First-principles data

NiZrSnO6 (P312) by r²SCAN+U+rVV10 => mass density 6.11 g/cm^3
SrNb2O5 (P21) by r²SCAN+rVV10 => total magnetic moment per atom 0.00 Bohr magnetons per atom
Ti2CoPd5 (I4/mmm), double counting: fixed, bands: pbesol, kelvin: 600 by PBEsol+DMFT at 600 K with a fixed double counting => minimum of the magnetic-ion character at the VBM and at the CBM (DMFT, 0 if gapless or if the gap is set by a wide band) 0.00 %
BaGaSe2 (C2/m) by r2SCAN => heat of formation -1.53 eV/atom
Co3WN5 (P3m1) by r2SCAN (remark: the magnetic order is undecided) => maximum on-site magnetic moment 2.39 Bohr magnetons, magnetisation μ0M 0.05 T, abs((N_↑ − N_↓)/(N_↑ + N_↓)) at EF 7 %
CoHf2Se6 (C2/m) by r²SCAN+rVV10 => heat of formation -0.96 eV/atom
La2MgGeO6(10-11) surface (R3) by r²SCAN+U (remark: may be polar) => E_surf 1.63 J m⁻²
CrTiF8 (P-1) by r²SCAN+U+rVV10 => mass density 3.27 g/cm^3, energy relative to competing phases 9 meV per atom
Tl3SrBiTe4 (Cm) by r²SCAN+rVV10 => calculated smallest direct band-gap energy Eg,dir 0.84 eV
W4CrFePtCu (Pma2) by r2SCAN => mass density 15.65 g/cm^3, energy relative to competing phases 88 meV per atom, E_coh 6.23 eV/atom, N(EF) 0.50 per eV per atom
Pd3Si (I-4) by r2SCAN => mass density 10.08 g/cm^3, energy relative to competing phases 27 meV per atom, E_coh 4.82 eV/atom, N(EF) 0.41 per eV per atom [lab value: Pd3Si (cementite (D011), Pnma): density = 10.12 g/cm³ (calculated from X-ray cell)]
Au6AlSi (Fm-3m) by r2SCAN => V/N 17.0 Å³/atom
Ti3WN6 (Fdd2) by r2SCAN => V/N 11.2 Å³/atom
Zr5C4Sb (Pmma), spin-unpolarized by r2SCAN => V/N 17.6 Å³/atom
Cu2SnPS4F (P21) by r²SCAN+rVV10 => mass density 4.22 g/cm^3, energy relative to competing phases 30 meV per atom, E_coh 3.88 eV/atom
TlInO3 (R-3) by r2SCAN => V/N 13.6 Å³/atom
Nb8C (I4/mmm) by r2SCAN => mass density 8.17 g/cm^3, energy relative to competing phases 97 meV per atom, E_coh 6.66 eV/atom, N(EF) 0.96 per eV per atom
MgRu2Te5 (P21/c), spin-unpolarized by r2SCAN => V/N 24.8 Å³/atom
scandium chromite (R-3) by a learned potential, on a structure that the potential relaxed and DFT didn't => mean atomic volume of the structure optimised with a machine-learned potential and not with DFT 10.58 Å³/atom, E_f (MLIP energy and geometry, not DFT-relaxed) -3.098 eV/atom, ML-potential decomposition energy (negative if stable, structure relaxed by the potential and not by DFT) 49 meV per atom
AsTe3 (Ia-3d), (310) surface by r²SCAN+rVV10 => E_surf 0.32 J m⁻²
ordered MgHf0.5Zr0.5O3 (R3) by HSE06 => calculated bandgap energy 6.44 eV
CaFeGe (P4/nmm), double counting: fixed, bands: r2scan, kelvin: 600 by r²SCAN+DMFT at 600 K with a fixed double counting, paramagnetic => paramagnetic DMFT band gap 0.0 eV, largest dynamically screened local magnetic moment along a single axis in the paramagnetic phase (DMFT) 1.41 Bohr magnetons, highest DMFT-calculated instantaneous local moment along the quantization axis 2.20 Bohr magnetons
BaTiP2 (I-42d) by r2SCAN => mass density 3.69 g/cm^3, E_coh 4.41 eV/atom
SnTcO4(3 1 2) surface (I41md) by r2SCAN (remark: may be polar) => E_surf 1.68 J m⁻²
GeTeSe (P21/m) by HSE06 with spin-orbit coupling => offset of the lowest direct bandgap above the fundamental bandgap (HSE06 hybrid functional with spin–orbit interaction) 0.03 eV, decrease in the HSE06 bandgap on including SOC -0.22 eV, non-SOC HSE06 bandgap 0.00 eV
BaCuO2 (C2) by HSE06+D3 => total magnetic moment per atom 0.00 Bohr magnetons per atom
V3Te2Se (P63/mmc) by r²SCAN+rVV10 => maximum on-site magnetic moment 2.49 Bohr magnetons, magnetisation μ0M 0.00 T, energy advantage of parallel spin alignment over the best alternative arrangement -187 meV per magnetic atom
silver hexafluorophosphate (Fm-3m) by r2SCAN => V/N 16.9 Å³/atom
Mg2Ti3 (I4/mmm) by r2SCAN => mass density 3.34 g/cm^3, energy relative to competing phases 80 meV per atom, E_coh 3.42 eV/atom, N(EF) 0.40 per eV per atom
GeRuO3 (R-3) by r2SCAN => mass density 7.17 g/cm^3, energy relative to competing phases 362 meV per atom, E_coh 4.83 eV/atom
SrLa2CoO6 (Pna21) by r²SCAN+U => mass density 5.41 g/cm^3, energy relative to competing phases 30 meV per atom
Cu2MnTiO6 (P2/m) by r²SCAN+U (remark: the magnetic order is undecided) => total magnetic moment per atom 0.00 Bohr magnetons per atom